DFT results

* a-InGaO (In:Ga = 3:1), O atom (neighbours In at 2.04 Å (which has 6 O), In at 2.09 Å (5 O), In at 2.13 Å (6 O); 3.0 Å from the defect) at an O vacancy (charge +1; the missing O was bonded to 1 In and 2 Ga; nearest metals Ga at 1.7 Å, Ga at 2.2 Å, In at 2.2 Å, In at 3.2 Å and Ga at 3.2 Å): HSE06 on r²SCAN geometries (remark: not checked against measurements; a learned potential made the glass; this form is never the stable one in HSE06) one-third of the trace of the ¹⁷O hyperfine tensor -30.9 MHz, ¹⁷O hyperfine tensor eigenvalue closest to zero -21.9 MHz, principal ¹⁷O HFCC (middle in magnitude) -22.0 MHz, ¹⁷O HFC tensor principal value of greatest magnitude -48.7 MHz
* unsupported 6-cation-layer HfO2 (010) slab cleaved from the monoclinic P21/c phase, uncovered surfaces, 1×2 periodic cell: one-shot HSE06 on r²SCAN+rVV10 orbitals and geometries (remark: not checked against measurements; the k-mesh can miss a band edge) two-surface average ionization energy (IE) 9.11 eV, electron affinity referenced to the mean vacuum level of the two surfaces 3.48 eV, calculated band-gap energy (counting any surface states) 5.64 eV
* isolated N adatom on Cu(100): r²SCAN+rVV10 d_TS(ad–Cu), shortest, lowest-barrier hop 1.79 Å, transition-state height above the clean surface's topmost atom, for the lowest-barrier hop -0.14 Å, Bader partial charge at the lowest-barrier hop's transition state -1.12 e, absolute value of the Hirshfeld-projected spin moment on the adatom, easiest-hop TS 0.00 μ_B
* gas-phase reaction Pb(OEt)2 → Pb(OEt) + OEt: ωB97M(2)//PBE0-D3(BJ) (remark: not checked against measurements) enthalpy of bond dissociation at 298 K 278.6 kJ/mol
* reaction 12 TiAl(s) + AlH(CH3)2(g) → 13/2 TiAl2(s) + 7/2 TiH2(s) + 2 TiC(s): optB88-vdW//rev-vdW-DF2 (remark: this method missed its lab check, putting depositions too far uphill) reaction energy (electronic) -7.54 eV, Δ_rG at 200 °C, p_i = 1 bar for every gas -6.17 eV, Δ_rG at 300 °C, p_i = 1 bar for every gas -5.82 eV, Δ_rG at 400 °C, p_i = 1 bar for every gas -5.48 eV
* (111) SrTiO3/CaHfO3 perovskite SL, 1 and 1 cation planes in turn, stress-free, space group Pc, pseudocubic axes a ≤ b ≤ c: DFT (LDA) (remark: the same calculation in PBEsol on the r2SCAN+rVV10 structure missed its lab check) a-axis high-frequency permittivity ε_∞ 5.24, ε_∞ (E ∥ b) 5.26, ε_∞ along c 5.26
* gaseous TeCl(OSiMe3): PBE0-D3(BJ) dipole moment μ 2.10 D, highest occupied molecular orbital eigenvalue, ε_HOMO -6.16 eV, calculated ΔE_HOMO-LUMO 4.01 eV, zero-point vibrational energy 304.9 kJ/mol, standard entropy S° at 298 K 459 J/(mol K), strongest IR band position (harmonic) 887 cm^-1
* reaction Mo(C6H6)(CO)3(g) + 3/4 CH3CH2OH(g) → Mo(s) + 5/4 C6H6(g) + 3/4 CH3CHO(g) + 3/2 CO2(g): r²SCAN+rVV10//rev-vdW-DF2 (remark: this method missed its lab check, putting depositions too far uphill) reaction energy (electronic) -0.67 eV, Δ_rG at 200 °C, p_i = 1 bar for every gas -1.74 eV, Δ_rG at 300 °C, p_i = 1 bar for every gas -1.95 eV, Δ_rG at 400 °C, p_i = 1 bar for every gas -2.16 eV
* a-SiOCN containing 11 at.% H (Si40O40N18C10H14 cell), reaction Si-N + H2 → Si-H + H-N of one molecule with one Si-N bond, single site picked for low TS energy, d(Si–N) = 1.73 Å, attacked Si coordination 2 O + 1 N + 1 C, leaving N coordination 3 Si, ∠Si–N–Si = 107° and 135° from that bond: transition-state theory on r²SCAN+rVV10 (remark: not checked against measurements; the glass is a bond-switching model; the highest of 2 saddles; the attacked bond doesn't fully break; no tunnelling or back reaction) lg A at 900 °C (prefactor A in s⁻¹, incl. ZPVE contribution) 8.9
* bare (101) surface of anatase TiO2, ordered monolayer of the sulfonic acid C12H26O3S (R-SO3H → RSO3* + H*, R = dodecyl, H* on a surface anion), packing density 3.45 molecules/nm², 2 per supercell: rev-vdW-DF2 (remark: not checked against measurements) average reaction energy per adsorbate (uncoated surface and gas as reference, negative = favourable) -2.61 eV, energy change per unit area on reaction of the gas with the uncoated surface (negative if energy is released) -9.0 eV/nm²
* gas-phase reaction ZnEt2 → ZnHEt + C2H4: transition-state theory on CCSD(T)//PBE0-D3(BJ) (remark: not checked against measurements) lg(k∞/s⁻¹) at T = 200 °C -8.5, lg(k∞/s⁻¹) at T = 300 °C -4.8, lg(k∞/s⁻¹) at T = 400 °C -2.2
* a-GaZnO (Ga:Zn = 5:1), Ga atom (bonded to 4 O and 1 H; to 5 O without the defect; 1.94 Å from the defect) at an O vacancy holding one H (charge +1; as H on metal; the missing O was bonded to 2 Ga and 1 Zn; nearest metals Ga at 1.9 Å, Ga at 2.0 Å, Ga at 3.2 Å, Ga at 3.3 Å and Zn at 3.5 Å): DFT (r2SCAN) (remark: not checked against measurements; a learned potential made the glass; without the cell's charged background, about 0.2 eV higher per unit of positive charge; with the core hole its sign may differ) initial-state ΔBE(Ga 1s) vs. the Ga mean in the defect-free film 0.63 eV, defect-induced initial-state shift in the Ga 1s binding energy of the same atom 0.50 eV